Computed values

We ran r2SCAN+rVV10 on amorphous As7Se93 (at.%) (remark: a learned potential made the glass) and found that its mass density is 4.19 g cm⁻³. We ran r2SCAN+rVV10 on amorphous Si0.81Al0.19O0.762N0.762 (remark: a learned potential made the glass) and found that its mass density is 2.802 g cm⁻³, its Young's modulus E is 166.067 GPa, its average number of nearest neighbors per cation is 4.038, its average bond length is 1.720 Å and its formation energy per atom is -1.959 eV atom⁻¹. When amorphous Fe56Co19W10B15 (at.%) is calculated with r2SCAN (remark: a learned potential made the glass), the mass density is 9.29 g cm⁻³. When amorphous Sb40Se47S13 (at.%) is calculated with r2SCAN+rVV10 (remark: a learned potential made the glass), the mass density is 5.01 g cm⁻³.